Computed values

TiSn2Te6 (space group R-3) | rev-vdW-DF2 | density of states within about 0.2 eV of the Fermi level: 0.738 states/eV per atom
C2H2N2S2 (space group Pbca), under an applied pressure of 3 GPa | GW (G0W0@r2SCAN) (remark: doubtful: the cells may differ in a second way, such as a distortion that only some of them made, so their differences needn't come from the stated change) | calculated band gap: 4.6 eV